Calculated properties

DFT (PBEsol) run on rhombohedral Bi(0001) slab (R-3m, rhombohedral), t_film = 7.8 Å (remark: doubtful) finished: density of states within about 0.2 eV of the Fermi level = 0.119 states/eV per atom
DFT (PBEsol) run on TaTiSi₂, (100) slab, about 7 Å thick, orientation given in the ordered crystal's axes, with niobium in place of the outermost titanium finished: density of states within about 0.2 eV of the Fermi level = 0.750 states/eV per atom
DFT-LDA run on orthorhombic ordered Zr₀.₅Ti₀.₅Si₂(010) slab (Pmmn, orthorhombic), t_film = 7.2 Å (remark: doubtful) finished: density of states within about 0.2 eV of the Fermi level = 0.363 states/eV per atom
DFT (PBEsol) run on TaW3Ag (Cm), (010) surface, 6.8 Å film finished: density of states within about 0.2 eV of the Fermi level = 0.853 states/eV per atom
DFT (PBE) run on δ-Ni₂Al₃(0001) slab, t_film = 19.7 Å finished: density of states within about 0.2 eV of the Fermi level = 0.262 states/eV per atom
DFT (PBE) run on 4H hexagonal Ag(0001) slab, t_film = 16.3 Å finished: density of states within about 0.2 eV of the Fermi level = 0.296 states/eV per atom
RPBE run on tetragonal Ti₂HfCN₂(110) slab (I4/mmm, tetragonal), t_film = 8.8 Å finished: density of states within about 0.2 eV of the Fermi level = 0.298 states/eV per atom
revPBE run on tetragonal Cu₂As(100) slab (P4/nmm, tetragonal), t_film = 9.6 Å finished: density of states within about 0.2 eV of the Fermi level = 0.326 states/eV per atom
DFT (PBE) run on θ-TaN (P-6m2), (11-20) surface, 7.3 Å film finished: density of states within about 0.2 eV of the Fermi level = 0.510 states/eV per atom
DFT (PBE) run on orthorhombic Ca₃Au(010) slab (Pnma, orthorhombic), t_film = 9.7 Å (remark: doubtful) finished: density of states within about 0.2 eV of the Fermi level = 0.829 states/eV per atom
PBE+D3(BJ) run on trigonal Si₂CGe (P3m1, trigonal) finished: density of states within about 0.2 eV of the Fermi level = 0.213 states/eV per atom
DFT-LDA run on ε-Au₃In finished: density of states within about 0.2 eV of the Fermi level = 0.316 states/eV per atom
DFT (PBEsol) run on tetragonal TiTaNb₂C₄(110) slab (P4mm, tetragonal), t_film = 8.8 Å finished: density of states within about 0.2 eV of the Fermi level = 0.281 states/eV per atom
PBE+D3(BJ) run on trigonal TiS₂ (P-3m1, trigonal), nanosheet, 2-layer slab (remark: doubtful) finished: density of states within about 0.2 eV of the Fermi level = 0.144 states/eV per atom
revPBE run on tetragonal HfTa₂O₆(100) slab (I4/mmm, tetragonal), t_film = 7.1 Å finished: density of states within about 0.2 eV of the Fermi level = 0.153 states/eV per atom
DFT (PBE) run on hexagonal TaWN₂(11-20) slab (P-6m2, hexagonal), t_film = 7.2 Å finished: density of states within about 0.2 eV of the Fermi level = 0.444 states/eV per atom
DFT (PBEsol) run on rhombohedral Ag₂Al₅(11-20) slab (R-3m, rhombohedral), t_film = 5.7 Å (remark: doubtful: the cells may differ in a second way, such as a distortion that only some of them made, so their differences needn't come from the stated change) finished: density of states within about 0.2 eV of the Fermi level = 0.406 states/eV per atom
DFT (PBEsol) run on orthorhombic Ti₂CN(100) slab (Pmmn, orthorhombic), t_film = 4.5 Å finished: density of states within about 0.2 eV of the Fermi level = 0.436 states/eV per atom
r²SCAN+rVV10 run on orthorhombic NbWSi₄(010) slab (Cmmm, orthorhombic), t_film = 12.1 Å finished: density of states within about 0.2 eV of the Fermi level = 0.376 states/eV per atom
rVV10 run on monoclinic TaMoSe₄ (Cm, monoclinic), nanosheet, layer count 1 finished: density of states within about 0.2 eV of the Fermi level = 0.630 states/eV per atom
AM05 run on NbTiN2 (P-3m1), (10-10) surface, 5.0 Å film finished: density of states within about 0.2 eV of the Fermi level = 0.601 states/eV per atom
DFT (PBEsol) run on bcc Fe(111) slab, t_film = 9.7 Å finished: density of states within about 0.2 eV of the Fermi level = 1.134 states/eV per atom, largest spin moment on one atom = 2.771 μB
PBE+D3(BJ) run on rhombohedral ScSbSeTe₂ (R3m, rhombohedral), nanosheet, 3-layer slab (remark: doubtful) finished: density of states within about 0.2 eV of the Fermi level = 0.208 states/eV per atom
DFT (PBEsol) run on hexagonal W₂MoN₃ (P-6m2, hexagonal) finished: density of states within about 0.2 eV of the Fermi level = 0.543 states/eV per atom, shear modulus (Hill average) = 167.8 GPa, Young's modulus (Hill average) = 439.9 GPa, elastic constant C11 = 671.4 GPa, elastic constant C12 = 207.1 GPa, elastic constant C13 = 253.1 GPa
r2SCAN meta-GGA run on ZrGa₃, (100) slab, ~10 Å thick, outermost Ga replaced by Cd finished: density of states within about 0.2 eV of the Fermi level = 0.583 states/eV per atom
PBE+D3(BJ) run on orthorhombic InVSe₄ (Pmn2₁, orthorhombic), nanosheet, layer count 1 finished: density of states within about 0.2 eV of the Fermi level = 0.402 states/eV per atom
DFT (PBEsol) run on orthorhombic CoAgSn₂ (Pmn2₁, orthorhombic) finished: density of states within about 0.2 eV of the Fermi level = 0.429 states/eV per atom
DFT (PBE) run on YNbPd, (110) film, about 9 Å thick, with Au for the outermost Pd finished: density of states within about 0.2 eV of the Fermi level = 1.262 states/eV per atom
WC run on CaAu₂Cd, (110) slab, ~7 Å thick, outermost Ca replaced by In (remark: doubtful) finished: density of states within about 0.2 eV of the Fermi level = 0.301 states/eV per atom
DFT (PBE) run on Ti, (10-10) slab, ~11 Å thick, outermost Ti replaced by Al finished: density of states within about 0.2 eV of the Fermi level = 1.121 states/eV per atom
RPBE run on TaB, (001) film, about 8 Å thick finished: density of states within about 0.2 eV of the Fermi level = 0.243 states/eV per atom
DFT (PBE) run on rhombohedral ordered Ta₀.₅Nb₀.₅C (R-3m, rhombohedral) finished: density of states within about 0.2 eV of the Fermi level = 0.327 states/eV per atom, mean Fermi velocity = 7.663 10⁵ m/s